First-principles data

r2SCAN+rVV10 predicts that InBiTe (space group Pbam) has a volume per atom of 34.9 A^3/atom.